Calculated properties

When NiPt in Pm-3m is calculated with LAK (remark: doubtful: it includes the strain energy of another functional's geometry), the energy per atom referenced to the P2 structure is 174.5 meV atom⁻¹.